Computed values

At the r²SCAN+rVV10 level, the reaction Ru(tmm)(CO)3 → Ru(tmm)(CO)2* + CO* (Ru(tmm)(CO)3 = tricarbonyl(trimethylenemethane)ruthenium) at a full inhibitor layer of pyrrole (bound by pyrrole → C4H4N* + ½ H2; 3.9 per nm²) on pristine (100) surface of TiN (slab cell with a surface area of 1.78 nm²) (remark: not checked against measurements; the inhibitors move aside, over an unknown barrier) shows an adsorbed-product state energy with respect to the isolated reactants of 0.54 eV.

According to RPBE-D3//r²SCAN+rVV10, HF adsorbed on β-Si3N4(0001) carrying 6.0 Cl atoms and 6.0 NH groups per square nanometre (coverage 0.67 per nm², reacted: split into F (on Si) and HCl (with Cl from the surface, unbound), 1 F-H bond opened) (remark: not checked against measurements; other products may be lower) has a reaction energy for chemisorption from the gas, with reaction at the surface (negative = exothermic) of -0.65 eV.